First-principles data

AcUZrS<sub>6</sub> (P-31c) was studied in r2SCAN+rVV10, where its nearest-neighbour Zr–S distance equals 2.56 Å, its nearest-neighbour U–S distance equals 2.61 Å and its nearest-neighbour Ac–S distance equals 2.99 Å.
Sr<sub>2</sub>MgAu<sub>4</sub>In<sub>3</sub> (P-4m2) was studied in r2SCAN, where its nearest-neighbour Au–In distance equals 2.70 Å, its nearest-neighbour Mg–Au distance equals 2.77 Å and its nearest-neighbour Sr–Au distance equals 3.55 Å.
Within r2SCAN, Ta<sub>5</sub>Rh (C2/m) is found to have a nearest-neighbour Ta–Rh distance of 2.79 Å and a nearest-neighbour Ta–Ta distance of 2.80 Å.
Nb<sub>3</sub>S<sub>5</sub> (P1) was studied in r2SCAN, where its nearest-neighbour Nb–S distance equals 2.37 Å.
Within r2SCAN, Sr3Ge2 (P4/mbm) is found to have a nearest-neighbour Ge–Ge distance of 2.56 Å and a nearest-neighbour Sr–Ge distance of 3.32 Å.
Within r2SCAN+rVV10, CsTlTiCl<sub>6</sub> (P312) is found to have a nearest-neighbour Ti–Cl distance of 2.35 Å, a nearest-neighbour Tl–Cl distance of 3.11 Å and a nearest-neighbour Cs–Cl distance of 3.40 Å.
RbPo (Pbam) was studied in r2SCAN+rVV10, where its nearest-neighbour Po–Po distance equals 3.06 Å and its nearest-neighbour Rb–Rb distance equals 3.56 Å.
Within r2SCAN+rVV10, C<sub>12</sub>H<sub>9</sub>NO<sub>3</sub> (P-1) is found to have a nearest-neighbour H–O distance of 0.97 Å, a nearest-neighbour C–H distance of 1.08 Å, a nearest-neighbour C–C distance of 1.22 Å and a nearest-neighbour O–N distance of 1.22 Å.
Mn<sub>5</sub>Ge<sub>3</sub> (I4/mcm) was studied in r2SCAN, where its nearest-neighbour Mn–Ge distance equals 2.52 Å and its nearest-neighbour Ge–Ge distance equals 2.57 Å.
Mg<sub>3</sub>P<sub>2</sub> (R-3c) was studied in r2SCAN, where its nearest-neighbour Mg–P distance equals 2.54 Å.
Within r2SCAN, Na<sub>2</sub>Zn<sub>2</sub>TeO<sub>6</sub> (C2/m) is found to have a nearest-neighbour Te–O distance of 1.94 Å, a nearest-neighbour Zn–O distance of 2.09 Å and a nearest-neighbour Na–O distance of 2.39 Å.
Within r2SCAN, Bi<sub>2</sub>Cu<sub>2</sub>ThO<sub>4</sub>Te<sub>2</sub> (I4/mmm) is found to have a nearest-neighbour Bi–O distance of 2.35 Å, a nearest-neighbour Th–O distance of 2.43 Å and a nearest-neighbour Cu–Te distance of 2.65 Å.
Within r2SCAN, SrAlNbO<sub>5</sub> (C2/c) is found to have a nearest-neighbour Al–O distance of 1.77 Å, a nearest-neighbour Nb–O distance of 1.95 Å and a nearest-neighbour Sr–O distance of 2.44 Å.
Within r2SCAN+rVV10, ThI₂Br₂ (No. 12) is found to have a nearest-neighbour Th–Br distance of 2.71 Å and a nearest-neighbour Th–I distance of 3.18 Å.
Bi<sub>3</sub>AuS<sub>5</sub> (C2/m) was studied in r2SCAN+rVV10, where its nearest-neighbour Au–S distance equals 2.34 Å and its nearest-neighbour Bi–S distance equals 2.58 Å.
Within r2SCAN+rVV10, C<sub>15</sub>H<sub>13</sub>NO<sub>7</sub>S (P-1) is found to have a nearest-neighbour C–H distance of 1.08 Å, a nearest-neighbour C–O distance of 1.22 Å, a nearest-neighbour O–N distance of 1.22 Å, a nearest-neighbour C–C distance of 1.38 Å and a nearest-neighbour O–S distance of 1.43 Å.
Within r2SCAN, Y3Mg2C (Cmmm) is found to have a nearest-neighbour Y–C distance of 2.46 Å and a nearest-neighbour Mg–Mg distance of 2.99 Å.
Within r2SCAN, Mg<sub>3</sub>Pd<sub>13</sub> (Amm2) is found to have a nearest-neighbour Mg–Pd distance of 2.68 Å.
Sr<sub>3</sub>CaPa<sub>2</sub>N<sub>6</sub> (C2/m) was studied in r2SCAN, where its nearest-neighbour Pa–N distance equals 2.16 Å, its nearest-neighbour Ca–N distance equals 2.54 Å and its nearest-neighbour Sr–N distance equals 2.61 Å.
BaPd<sub>2</sub>GeAs (I4/mmm) was studied in r2SCAN, where its nearest-neighbour Pd–Ge distance equals 2.55 Å, its nearest-neighbour Pd–As distance equals 2.63 Å and its nearest-neighbour Ba–As distance equals 3.37 Å.
LaMg<sub>12</sub> (I4/mmm) was studied in r2SCAN, where its nearest-neighbour Mg–Mg distance equals 2.95 Å and its nearest-neighbour La–Mg distance equals 3.64 Å.
Sn<sub>2</sub>GeI<sub>6</sub> (P-31m) was studied in r2SCAN+rVV10, where its nearest-neighbour Ge–I distance equals 3.03 Å and its nearest-neighbour Sn–I distance equals 3.17 Å.
BaNiPuS<sub>3</sub> (Cmcm) was studied in r2SCAN, where its nearest-neighbour Ni–S distance equals 2.29 Å, its nearest-neighbour Pu–S distance equals 2.68 Å and its nearest-neighbour Ba–S distance equals 3.14 Å.
Ag<sub>3</sub>Zn<sub>4</sub>Ga (P4/mmm) was studied in r2SCAN, where its nearest-neighbour Ag–Zn distance equals 2.79 Å and its nearest-neighbour Zn–Ga distance equals 2.80 Å.
Within r2SCAN, CaAg2In (Fm-3m) is found to have a nearest-neighbour Ag–In distance of 3.03 Å and a nearest-neighbour Ca–Ag distance of 3.03 Å.
ZrNbW14 (Cmmm) was studied in r2SCAN, where its nearest-neighbour W–W distance equals 2.71 Å, its nearest-neighbour Nb–W distance equals 2.77 Å and its nearest-neighbour Zr–W distance equals 2.77 Å.
BiCu<sub>2</sub>Br<sub>6</sub> (P-1) was studied in r2SCAN+U+rVV10, where its nearest-neighbour Cu–Br distance equals 2.36 Å and its nearest-neighbour Bi–Br distance equals 2.86 Å.
Within r2SCAN, RuAl<sub>2</sub> (I4/mmm) is found to have a nearest-neighbour Ru–Al distance of 2.58 Å.
Within r2SCAN+rVV10, URh₂Rb₂Se₆ (No. 12) is found to have a nearest-neighbour Rh–Se distance of 2.52 Å, a nearest-neighbour U–Se distance of 2.81 Å and a nearest-neighbour Rb–Se distance of 3.36 Å.
Ba2AgTaO6 (Fm-3m) was studied in r2SCAN, where its nearest-neighbour Ta–O distance equals 1.98 Å, its nearest-neighbour Ag–O distance equals 2.17 Å and its nearest-neighbour Ba–O distance equals 2.93 Å.
Within r2SCAN, CaBi(AsO<sub>4</sub>)<sub>2</sub> (I-4) is found to have a nearest-neighbour As–O distance of 1.70 Å, a nearest-neighbour Bi–O distance of 2.35 Å and a nearest-neighbour Ca–O distance of 2.37 Å.
Within r2SCAN, NbNi9As2 (P4/mmm) is found to have a nearest-neighbour Ni–As distance of 2.51 Å, a nearest-neighbour Nb–Ni distance of 2.53 Å and a nearest-neighbour Ni–Ni distance of 2.53 Å.